DFT results

- MgH2O2, Cd at the Mg position (Cd_{Mg}) in a sheet, 1 out of 7: r²SCAN (remark: doubtful: it includes the strain energy of another functional's geometry) substitution energy 3.96 eV
- InGa5P6 (indium gallium phosphide) (P3m1), Cd at the Ga position (Cd_{Ga}) (site 3 of 5), 1 out of 15: LDA (remark: doubtful: it includes the strain energy of another functional's geometry) substitution energy 1.22 eV